Calculated properties

HSE06 gives a Sr dopant on a Hf site neighboring a W dopant on a Hf site in ordered Hf0.5Zr0.5O2 [Pc] (ordered alloy structure) a binding energy E_b (isolated defects minus complex) for Fermi energy at mid-gap of 0.89 eV and a binding energy E_b (isolated defects minus complex) for neutral pair from neutral constituents of 5.01 eV.
HSE06 predicts that C on O's site next to Hf on Ga's site in β-Ga2O3 [C2/m] has a (1+/1−) CTL above the VBM of 3.22 eV and a (1+/1−) CTL below the CBM of 0.96 eV.